| Formula | System | Theory | Remark | Zero-point energy of the transition state minus that of the reactant state, with hydrogen [eV] | ΔE_ZPE‡ (forward, D) [eV] | Zero-point energy correction to the reverse barrier for hydrogen [eV] | Zero-point energy correction to the reverse barrier for deuterium [eV] | ΔE_ZPE (reaction, H) [eV] | ZPE correction to the reaction energy (D) [eV] |
|---|---|---|---|---|---|---|---|---|---|
| near-interface Si dangling bond (back bonds: 2 Si, 1 O) in HfO₂ on Si(001) | 0.4 Å into the Si from interface 1, the upper (001) face of Si against HfO2, total charge 0, reaction: Si-H → bare Si + H in a nearby bond | r2SCAN | one path at one site in one model; the products have a lower arrangement; only H's modes are counted, with one too many at the saddle; the same calculation in HSE06 missed its lab check | -0.048 | -0.034 | -0.008 | -0.005 | -0.041 | -0.029 |